Calculated properties

## tetragonal intermetallic Mg2AgAu (P4/mmm)
PBEsol results
remark: doubtful: the cell and its end members may not have kept one structure
MgAu–MgAg mixing energy (Pm-3m endmembers as reference): -5.739 meV/atom